Calculated properties

With MACE-MPA-0+D3(BJ) (machine-learned potential), we obtain for PbLaPSe (R3m) an E_f of -1.1 eV/atom.
Calculations on CsCl-type NpAs (Pm-3m) with DFT-r2SCAN yield an E_f of -1.0 eV/atom.
With DFT-PBEsol, we obtain for Be3Zn3S4Te2 (P3m1) an E_f of -0.7 eV/atom.
With DFT (LDA), we obtain for Mn2Mo2Cr3Ru (Pmmm) (remark: doubtful: it includes the strain energy of another functional's geometry) an E_f of 0.2 eV/atom.
Calculations on Ir2B3 (P63/mmc) with MS-B86bl yield an E_f of -0.1 eV/atom.
Calculations on Zr4GaCdC2 (P-6m2) with PET-MAD-S 1.6 (machine-learned potential) yield an E_f of -0.8 eV/atom.
Calculations on InSbSe4 (C2/m) with rev-vdW-DF2 (remark: doubtful: it includes the strain energy of another functional's geometry) yield an E_f of -0.2 eV/atom.
Calculations on Ba2IrRhSb2F2 (P-4m2) with DFT-r2SCAN yield an E_f of -2.0 eV/atom.
Calculations on BaSbTe2F (C2/m) with r2SCAN-L (remark: doubtful: it includes the strain energy of another functional's geometry) yield an E_f of -1.7 eV/atom.
Calculations on HfPd8 (I4/mmm) with DFT-PBEsol yield an E_f of -0.4 eV/atom.
Calculations on ZrSn3S4Te4 (C2) with DFT-PBEsol yield an E_f of -0.5 eV/atom.
With DFT-r2SCAN, we obtain for Ba3SrZn3Cl14 (P31m) an E_f of -2.2 eV/atom.
Calculations on Ca2Mg5Si3 (P4mm) with PET-MAD-S 1.6 (machine-learned potential) yield an E_f of -0.3 eV/atom.
With rMS-RPBEl, we obtain for Ir4Al5Ge (Cmmm) an E_f of -0.6 eV/atom.
Calculations on SrIr2B2 (Fddd) with DFT-HSE06 (remark: doubtful: it includes the strain energy of another functional's geometry) yield an E_f of -0.7 eV/atom.
Calculations on TiNbN2 (R-3m) with SCAN (remark: doubtful: it includes the strain energy of another functional's geometry) yield an E_f of -1.5 eV/atom.
Calculations on AuNi2IO6 (R3) with DFT-PBEsol (remark: doubtful) yield an E_f of -0.3 eV/atom.
With HSE06+D3(BJ), we obtain for AsS (P63/mmc) (remark: doubtful: it includes the strain energy of another functional's geometry) an E_f of 0.3 eV/atom. In experiments on AsS (realgar, P21/c), the formation enthalpy is -30.9 kJ/mol (298.15 K).
Calculations on KRhF6 (R-3) with BEEF-vdW yield an E_f of -2.0 eV/atom.
Calculations on COTe (R3m) with rVV10 yield an E_f of -0.2 eV/atom.
With DFT-r2SCAN, we obtain for Mg3Al2O6 (R3m) an E_f of -3.1 eV/atom.
Calculations on In3BP3As (P3m1) with DFT-HSE06 (remark: doubtful: it includes the strain energy of another functional's geometry) yield an E_f of 0.0 eV/atom.
Calculations on CdSnO3 (Pnma) with MACE-MPA-0 (machine-learned potential) yield an E_f of -1.6 eV/atom.
Calculations on HfTiPd4 (Pmma) with OFR2 (remark: doubtful: it includes the strain energy of another functional's geometry) yield an E_f of -0.7 eV/atom.
Calculations on YPdGeSi (Cmcm) with DFT-PBEsol yield an E_f of -0.9 eV/atom.
Calculations on Cd2Al2Se3Te2 (P-3m1) with vdW-DF yield an E_f of -0.7 eV/atom.
With DFT-PBEsol, we obtain for MgSc3Pt2 (P4/mmm) an E_f of -0.8 eV/atom.
With MACE-MPA-0 (machine-learned potential), we obtain for Pb2SnS3 (I4/mmm) an E_f of -0.5 eV/atom.
Calculations on SrHg2InBi (C2/m) with DFT-HSE06 (remark: doubtful: it includes the strain energy of another functional's geometry) yield an E_f of -0.4 eV/atom.
Calculations on PtIrNi (P3m1) with r2SCAN+rVV10 (remark: doubtful: it includes the strain energy of another functional's geometry) yield an E_f of 0.1 eV/atom.
Calculations on Sn2Ge3Se2Te3 (C2/m) with PET-OMAD-S (machine-learned potential) yield an E_f of -0.2 eV/atom.
Calculations on Mg2HfAu2Ga2 (R-3m) with PET-MAD-S 1.6 (machine-learned potential) yield an E_f of -0.5 eV/atom.